Ga2AlAs3 in C2221, In substituting for Ga (site 1 of 2), 1 in 8 by LDA (remark: doubtful: it includes the strain energy of another functional's geometry) => energy of substitution 0.3 eV